First-principles data

Calculations on the band of the Si-O stretch of OH bonded to Si (mixed with the bend of OH bonded to Si; motion of the slab's own bonds; 9 modes per cell) at the reacting site before the step O-H* + Si(nPr)(OMe)3 → O-Si(nPr)(OMe)2* + MeOH on hydroxylated α-cristobalite SiO2(101) (single silanols, 4.9 OH/nm²) (1.6 nm² surface cell) with r2SCAN+rVV10 (remark: such values missed their lab check in r2SCAN+rVV10) yield a harmonic wavenumber of the band's lowest mode of 889 cm-1, a harmonic wavenumber of the band's highest mode of 957 cm-1, a harmonic wavenumber (as seen by a field normal to the surface) of 930 cm-1 and a harmonic wavenumber (as seen by a field parallel to the surface) of 913 cm-1.
Calculations on the band of the scissor of CH2 bonded to C and O (3 modes per cell) at the reacting site after the step O-H* + Si(OEt)4 → O-Si(OEt)3* + EtOH on amorphous InGaZnO4 with a surface OH density of 6.9 nm⁻² (1.2 nm² surface cell) with r2SCAN+rVV10 (remark: such values missed their lab check in r2SCAN+rVV10; one small patch, and a learned potential made the glass; the product may have lower forms) yield a harmonic wavenumber of the band's lowest mode of 1501 cm-1 and a harmonic wavenumber of the band's highest mode of 1513 cm-1.